Computed values

We ran vdW-DF on a Li2RuSnO6(100) slab (Pnn2) (d_slab = 7.4 Å) (remark: doubtful: the smearing may have much effect on the result) and found that its largest spin moment on one atom is 1.751 μB.

When intermetallic FeCo$_3$Pd$_2$ (11$\bar{2}$0) (P3m1) (6.5 Å film) is calculated with DFT-LDA, the density of states within about 0.2 eV of the Fermi level is 1.140 states/eV per atom, the spin polarisation near the Fermi level is -62.97 % and the largest spin moment on one atom is 3.065 μB.

We ran GGA-PBEsol on titanium incorporated on the indium sublattice (TiIn) in Cu3Au-type InPt$_3$ (1 in 8) (remark: doubtful) and found that its substitution energy is -2.50 eV.

When Hg substituting for Ga (site 2 of 3) in Ca2Zn3Ga4Si (C222) (1 in 12) is calculated with OFR2 (remark: doubtful: it includes the strain energy of another functional's geometry), the substitution energy is 0.39 eV.

When SrCaHgAs$_2$ (strontium calcium mercury arsenide) (Cmc2$_1$) is calculated with GGA-PBEsol, the elastic Debye temperature is 243.5 K.

When RbMgBi (P4/nmm) is calculated with r2SCAN meta-GGA, the mean electron mass is 0.10 electron masses.

In the lab, undoped AgInTe2 (I-42d) shows a band gap of 0.95 eV (300 K, thermal gap). When beryllium incorporated on the indium sublattice (BeIn) in silver indium telluride (I$\bar{4}$2d) (1 in 8) is calculated with HSE06 hybrid DFT, the theoretical widest gap near the Fermi level is 1.116 eV and the theoretical gap between filled and empty levels is 0.000 eV.

When the (100) surface of CaIrSn (P4/nmm) (8.8 Å film) is calculated with GGA-PBEsol, the surface energy is 0.98 J/m².